With r²SCAN with HSE06 band edges, we obtain for the Al_Ge defect in ordered BeSn0.5Ge0.5P2 in I-4, No. 82 (growth conditions giving the lowest defect formation energy) an energy of defect formation with the Fermi level at the gap centre of -0.02 eV.
With r²SCAN with HSE06 band edges, we obtain for the N_O defect in Rh2O3(II)-type Al2O3 (Wyckoff position 8d at (0.15, 0.39, 0.4)) a (0/-) thermodynamic transition level above the valence band edge of 2.96 eV and a (0/-) thermodynamic transition level below the conduction band edge of 4.53 eV.